hexagonal MnGe (manganese monogermanide) (P6/mmm), (101̄1) face, 10.8 Å slab by DFT-r2SCAN -> electron work function 4.63 eV
monoclinic Sc₂CuGe₂ (010) (C2/m), 6.0 Å slab by DFT-HSE06 -> calculated energy gap 0.00 eV
monoclinic Al₂Se₅ (C2/m), 2D sheet, 4-layer by HSE06+D3 -> calculated minimum direct energy gap 2.409 eV
trigonal Zr₁₀Si₇ (P3̄1m), point defect Hf(Zr) (site 1 of 3), 1 in every 30 substituted by DFT-HSE06 -> DOS within ~0.4 eV of EF 0.444 states/eV per atom